{"compound": "substitutional O on the N site near the Si3N4 surface covered with SiO2", "system": "0.4 Å into the amorphous Si3N4 from interface 2, at a site bonded to 3 Si", "method": "HSE", "remark": "one site in one model; shallow levels aren't counted", "stable charge state q for any EF in the a-Si3N4 gap [e]": 1}
{"compound": "B4 OZn", "system": "complex of a vacancy on the Zn sublattice and a H interstitial defect, net spin 1 μB at charge 0 and 0 μB at charge -1", "method": "HISS", "remark": "this method missed its lab check", "acceptor level (0/-) above Ev [eV]": 1.18, "acceptor level (0/-) below Ec [eV]": 2.28}
{"compound": "α-Al2O3", "space_group": "R-3c", "system": "Tc on Al's site, charge +2, spin 1, about C1 symmetry, nucleus: O with 3 Al at 1.91 to 2.07 Å and 1 Tc at 1.99 Å, 1.99 Å from the atom with the most spin", "method": "PBEsol on HSE06 geometries", "a_iso(¹⁷O) [MHz]": -0.85, "uniaxial hyperfine constant b of the oxygen-17 nucleus (A∥ = a + 2b) [MHz]": -3.51, "quadrupolar coupling constant χ of oxygen-17 [MHz]": 2.96, "atomic spin population (Voronoi partitioning) [electrons]": 0.048}
{"compound": "NiSi(010) (clean surface, Pnma indexing, b = shortest axis)", "system": "surface Ni atom (bonded to 4 Si, and to Hf of the adsorbate; 0.1 Å below the adsorbate-free surface's top heavy atom) beside intact adsorbed Hf(NMe2)4, coverage 0.44 per nm²", "method": "RPBE ΔSCF on r2SCAN+rVV10 geometries", "remark": "its lab check passed, but had no case like this; the thin slab distorts; the surface is metastable, as it has a lower form; partly dissociated, with a bond stretched by over 18%", "ΔBE(Ni 2p3/2) vs. the substrate peak [eV]": -0.63}
{"compound": "atomic C on the stepped Ru(10-15) surface", "system": "1.0 C atoms/nm², most stable site", "method": "rev-vdW-DF2", "maximal displacement magnitude among host atoms [Å]": 0.10, "host-lattice distortion energy E_dist [eV]": 0.17}
{"compound": "amorphous oxide of In and Ga in the atomic ratio 1:5", "system": "Ga atom (with a share of the trapped electrons; neighbours O at 1.93, 1.98 and 1.98 Å; nearest metal In at 2.66 Å; 1.83 Å from the defect) at an O vacancy (charge 0; the missing O was bonded to 1 In and 2 Ga; nearest metals In at 1.8 Å, Ga at 1.8 Å, Ga at 3.0 Å, Ga at 3.1 Å and Ga at 3.5 Å)", "method": "HSE06 on r2SCAN geometries", "remark": "such values missed their lab check; a learned potential made the glass; the sign means little, as η is near 1", "C_Q(⁷¹Ga) [MHz]": -24.1, "ηQ": 0.98}
{"compound": "polar orthorhombic (Pca21) Hf0.5Zr0.5O2 with Zn on 3.12% of the cation sites and compensating vacancies on 1.56% of the O sites", "system": "(001) film at -2% biaxial strain, one quasi-random Zr16Hf15ZnO63 cell, uniform polarization reversal with the polar and spacer layers swapping roles", "method": "GGA-PBEsol", "remark": "the same calculation in r2SCAN+rVV10 missed its lab check; real films switch at far lower fields", "intrinsic coercive field from the maximum slope of the switching path, forward [MV/cm]": 11.9, "backward-switching intrinsic Ec, from the steepest gradient of the energy–polarization path [MV/cm]": 10.0}
{"compound": "hydroxylated monoclinic HfO2(-111) surface (2.3 terminal OH/nm², 2.3 bridging OH/nm²)", "system": "surface Hf atom (bonded to 7 O; 1.6 Å below the adsorbate-free surface's top heavy atom) beside intact adsorbed GeCl4, coverage 0.76 per nm²", "method": "r2SCAN+rVV10", "remark": "at best metastable, as a reacted form is lower", "shortest Hf-O bond distance [Å]": 2.09, "maximum Hf–O bond length [Å]": 2.31}
{"compound": "OH-terminated α-cristobalite SiO2(101) with 4.9 OH nm⁻² as single silanols", "system": "reaction O-H* + BH3 → O-BH2* + H2 (first ligand exchange), 1.63 nm² cell", "method": "transition-state theory on r2SCAN+rVV10", "remark": "this method missed its lab check on barriers", "log10 k for the surface reaction of the adsorbed reactant (k in s⁻¹, 300 °C)": 4.9, "log10 k for the surface reaction of the adsorbed reactant (k in s⁻¹, 400 °C)": 5.9}
{"compound": "bare Ge(100), with buckled dimers (p(2×2))", "system": "reaction SiH3(NiPr2) → SiH3* + NiPr2* (dissociative adsorption), 1.28 nm² cell", "method": "transition-state theory on rev-vdW-DF2//r2SCAN+rVV10", "remark": "r2SCAN+rVV10 missed its lab check on barriers", "log10 k (s⁻¹) for barrier crossing from the adsorbed state, 100 °C": 1.8, "log10 k (s⁻¹) for barrier crossing from the adsorbed state, 200 °C": 4.0, "log10 k (s⁻¹) for barrier crossing from the adsorbed state, 300 °C": 5.5, "log10 k (s⁻¹) for barrier crossing from the adsorbed state, 400 °C": 6.5}
{"compound": "Si_Hf near the a-HfO2/a-InGa3Zn2O8 interface", "system": "0.8 Å into the amorphous HfO2 from interface 2, at a site bonded to 6 O", "method": "HSE", "remark": "one site in one model; shallow levels aren't counted", "stable charge state q for any EF in the a-InGa3Zn2O8 gap [e]": 0.00}
{"compound": "amorphous In-Ga-Zn oxide (In:Ga:Zn = 3:2:1)", "system": "In atom (bonded to 6 O; 3.71 Å from the defect) at interstitial H (charge -1; as H on metal; nearest metals In at 1.8 Å, Ga at 1.9 Å, Ga at 2.3 Å, In at 2.6 Å and Ga at 3.7 Å)", "method": "r²SCAN", "remark": "such values missed their lab check, which had only other elements; a learned potential made the glass; usually not the lowest form at this charge; includes a lasting rearrangement of the glass; the sign means little, as η is near 1", "C_Q(¹¹⁵In) [MHz]": -226, "ηQ": 0.93}
{"compound": "HfF4(-111)", "system": "reaction Hf(hfac)4* → Hf vacancy + Hf(hfac)4(g) at a top Hf atom (originally bonded to 6 F), 1.78 nm² cell", "method": "HSE06-D3(BJ)//r2SCAN+rVV10", "remark": "not checked against measurements; a state may be metastable", "E_des(etch product) [eV]": 1.10}
{"compound": "Ba-doped antipolar orthorhombic Pbca Hf0.5Zr0.5O2 with 6.25% Ba on the cation sites and 3.12% charge-compensating O vacancies on the O sites", "system": "clamped to the polar phase's (111) plane at 0% biaxial strain, in its own lowest orientation, one quasi-random Hf15Zr15Ba2O62 cell", "method": "r2SCAN+rVV10", "volume/cation [Å³]": 34.06, "σ∥ (mean in-plane stress, tensile positive) [GPa]": 1.0}
{"compound": "alpha-GaN", "system": "Tc-on-Ga substitution, charge +1, spin 1/2, about Cs symmetry, nucleus: Tc with 4 N at 1.92 to 2.01 Å, part of the defect and with the most spin", "method": "PBEsol on HSE06 geometries", "remark": "transition-metal guests' couplings missed their lab check; the orbital term is left out, and may be large", "isotropic hyperfine coupling constant a_iso of ⁹⁹Tc [MHz]": -174, "⁹⁹Tc dipolar hyperfine constant b (A∥ = a + 2b) [MHz]": 117}
{"compound": "Al0.25Ga0.75N with Si3N4 films on its polar faces", "system": "N atom (bonded to 2 Al at 1.83 to 1.99 Å and 2 Ga at 1.90 to 1.91 Å; 4.6 Å from the defect's centre; 1.3 Å into the Al0.25Ga0.75N from the interface at the N face (000-1) of Al0.25Ga0.75N) at an N vacancy (charge +1; 5.8 Å into the Al0.25Ga0.75N from the interface at the N face (000-1) of Al0.25Ga0.75N) in a stack", "method": "PBEsol ΔSCF on HSE06 geometries", "remark": "atoms' shifts narrowly missed their lab check; one small model of the interface", "N 1s core-level shift (CLS) referenced to the same atom in the defect-free cell [eV]": 1.14, "initial-state contribution to the N 1s core-level shift relative to the same atom without the defect [eV]": 0.99, "screening part of the defect-induced N 1s core-level shift (same atom, with vs. without the defect) [eV]": 0.15}
{"compound": "AlAs", "space_group": "F-43m", "system": "recoiling As atom, bonded to 4 Al, 144-atom cell at 0 K, kicked about 3° off [111], 68° from pointing at a bonded neighbour, on a line that passes 2.1 Å from the Al atom 4.2 Å ahead", "method": "r2SCAN molecular dynamics", "remark": "not checked against measurements; the damage lies in a narrow window, as a stronger kick left none", "threshold displacement energy for any permanent damage [eV]": 13.7, "threshold displacement energy for Frenkel pair formation (not necessarily involving the struck atom) [eV]": 16.4}
{"compound": "amorphous oxide of In and Ga in the atomic ratio 1:1", "system": "H atom (neighbours Ga at 1.74 Å (which has 4 O), In at 1.91 Å (5 O); nearest O at 2.36 and 2.38 Å) at interstitial H (charge -1; as H on metal; nearest metals Ga at 1.7 Å, In at 1.9 Å, Ga at 2.9 Å, Ga at 3.0 Å and In at 3.5 Å)", "method": "LAK on r2SCAN geometries", "remark": "such values missed their lab check, which had only other elements; a learned potential made the glass; usually not the lowest form at this charge", "quadrupolar coupling C_Q(²H) [MHz]": 0.044, "ηQ": 0.68}
{"compound": "Si–N bond scission by NH4⁺/HF2⁻ in water for the Si(NHSiH3)(NH2)2-NHSiH3 cluster model of silicon nitride", "system": "3 further explicit waters, etchant at 1 mol/L, its parts already together, associative path", "method": "B3LYP-D4/C-PCM", "remark": "this method missed its lab check; probably overstates the barrier, as another protonated group would leave first; ωB97M-V's Si-N barriers are far below those from measured etch rates", "G(top) − G(bottom) at 25 °C for the two points that set the ωB97M-V barrier [kJ mol⁻¹]": 42.7}
{"compound": "wurtzite AlN", "space_group": "P63mc", "system": "C on N's site next to a vacancy of Al, net spin 1 μB at charge -1 and 0 μB at charge -2", "method": "HISS", "remark": "one charge is never the lowest (negative U); such values missed their lab check", "photoluminescence linewidth at 0 K for recombination of a conduction-band electron with the defect in charge state -1 [eV]": 0.58, "emission FWHM at 0 K for hole capture in charge state -2 [eV]": 0.56}
{"compound": "WSi2", "space_group": "I4/mmm", "system": "Zr on W's site", "method": "r²SCAN", "remark": "not checked against measurements; may not be converged with the cell's size", "heat of solution of zirconium (references: bulk Zr and bulk W) [eV]": 0.58}
{"compound": "amorphous mixed oxide of indium, gallium and zinc in the atomic proportions 1:4:1", "system": "O atom (of a hydroxyl; neighbours Ga at 1.87 Å (which has 4 O), In at 2.25 Å (6 O); H at 0.971 Å; 0.97 Å from the defect) at interstitial H (charge +1; as a hydroxyl; nearest metals Ga at 2.3 Å, In at 2.8 Å, Ga at 3.0 Å, Zn at 3.1 Å and Ga at 3.2 Å)", "method": "LAK on r2SCAN geometries", "remark": "such values missed their lab check; a learned potential made the glass; includes a lasting rearrangement of the glass", "¹⁷O NMR quadrupolar coupling parameter C_Q [MHz]": 7.56, "ηQ": 0.74}
{"compound": "surface reaction CH2CH_ads → CH2C_ads + H_ads on HfN(100), Hf/N termination", "method": "RPBE//rev-vdW-DF2", "activation energy from the adsorbed reactant [eV]": 1.44}
{"compound": "HCl-induced splitting of Ga(OH)F(H2O)-NHGa(OH)2(H2O) (GaN model cluster) at its Ga–N bond under aqueous conditions", "system": "3 further explicit waters, etchant at 1 mol/L, its parts already together, a path on which the metal first binds the new group", "method": "LC-ωPBE-D3(BJ)/SMD//B3LYP-D4", "remark": "this method missed its lab check; includes the metal's uptake of water; the metal may hold too few waters; forms with a further bridge, which can be much lower, were left out", "ΔG of the reactant complex vs. separated reactants (25 °C) [kJ mol⁻¹]": -27.3, "ΔG_TS1 relative to the sum of the isolated reactants (Ga–Cl bond making, T = 25 °C) [kJ mol⁻¹]": -6.1, "G_rel of the intermediate after coordination of a new non-water ligand to the metal and before bond cleavage (25 °C, reference: separated reactants) [kJ mol⁻¹]": -44.0, "G(TS2) − G(separated reactants) for the Ga–N bond-breaking step at 25 °C [kJ mol⁻¹]": 18.0, "ΔG(separated reactants → product complex) at 25 °C [kJ mol⁻¹]": -55.8}
{"compound": "a Ge dangling bond (backed by three O) near the interface of GeO2 on Ge(001)", "system": "3.7 Å into the amorphous GeO2 from interface 2, total charge 0, reaction: Ge-H + HCl → Ge-Cl + H2", "method": "r2SCAN + transition-state theory with a kT/h prefactor", "remark": "one path at one site in one model; an end point may not be fully relaxed; the reactants have a lower arrangement; not checked against measurements", "log₁₀ of the forward reaction rate (s⁻¹) including zero-point energy at 125 °C": -15.9, "log₁₀ of the forward reaction rate (s⁻¹) including zero-point energy at 400 °C": -3.9}
{"compound": "V_O near the SiO2/Al0.25Ga0.75N interface on the polar faces of Al0.25Ga0.75N", "system": "5.9 Å into the amorphous SiO2 from interface 1, the metal face, (0001), of Al0.25Ga0.75N against SiO2, total charge 0, reaction: among the atoms of Si-Si + H2, a step that breaks H-H and forms Si-H and Si-H", "method": "HISS", "remark": "one path at one site in one model; a more direct path may be much lower; may include a change elsewhere in the stack; not checked against measurements", "reverse activation energy [eV]": 4.88}
{"compound": "TaSi2", "space_group": "P6222", "system": "free-standing 0.37 nm thick (10-10) film, 5 atomic layers, both faces Si-terminated and cut 0.66 Å above the next Si layer, 300 K, current along [0001]", "method": "PBEsol on rescaled r2SCAN geometries", "remark": "not checked against measurements", "ballistic conductance per width G/W at -0.2 eV relative to the Fermi level [G₀/nm]": 2.16, "ballistic conductance per width G/W at -0.1 eV relative to the Fermi level [G₀/nm]": 2.00, "ballistic conductance per width G/W at +0.1 eV relative to the Fermi level [G₀/nm]": 2.10, "ballistic conductance per width G/W at +0.2 eV relative to the Fermi level [G₀/nm]": 1.95}
{"compound": "O vacancy with added H near the interface of HfO2/SiO2 on Si(001) (model 2)", "system": "1.0 Å into the amorphous SiO2 from interface 1, the upper (001) face of Si against SiO2", "method": "HSE", "remark": "one site in one model; this method missed its lab check", "Fermi energy relative to the Si VBM at which charge states +1 and 0 are equally stable [eV]": 0.44}
{"compound": "cubic W", "space_group": "Pm-3n, No. 223", "system": "S bound to a monovacancy, the lowest of the inequivalent W sites, vacancies in equilibrium, under 1 bar of S2, if no compound forms", "method": "r2SCAN+rVV10 on rescaled r2SCAN geometries", "remark": "not checked against measurements", "log₁₀ ceq (dissolved S atoms per host atom, T = 100 °C)": -23.1, "log₁₀ ceq (dissolved S atoms per host atom, T = 400 °C)": -14.7, "log₁₀ ceq (dissolved S atoms per host atom, T = 800 °C)": -10.7}
{"compound": "Mo", "space_group": "Im-3m", "system": "Cu-Cl pair (Cu on Mo's site and Cl on Mo's site), 108-site supercell, 4.12 Å apart, on lattice sites 4.46 Å apart, sharing 3 host neighbours", "method": "PBEsol on rescaled r2SCAN geometries", "remark": "the same calculation in r2SCAN missed its lab check on indium's pairs in Cu and Ag", "binding energy Eb (positive values indicate an attractive interaction) [eV]": 0.050}
{"compound": "rhombohedral AlLaO3", "system": "complex of a Mg-on-Al substitution and a Sr-on-La substitution, charge 0, atom: O with 1 O at 1.54 Å, 1 Al at 1.89 Å, 1 Mg at 2.19 Å, 3 La at 2.57 to 3.06 Å and 1 Sr at 2.85 Å, 2.2 Å from the defect", "method": "r²SCAN", "ground-state q_Bader(O) [e]": -0.85, "O Bader charge variation ΔQ with respect to the perfect lattice [e]": 0.70}
{"compound": "a Ga dangling bond (backed by three N) with added H near the interface of HfO2 on GaN(0001)", "system": "0.7 Å into the GaN from interface 1, the Ga face, (0001), of GaN against HfO2", "method": "HSE", "remark": "one site in one model; a lower structure may be missing; a form with H as a separate proton is probably lower; not checked against measurements", "binding energy of H relative to a free H atom (positive if bound), charge state 0 before and after binding [eV]": 3.48, "H binding energy Eb (free-atom reference, EF at the GaN VBM, positive = bound) [eV]": 0.60}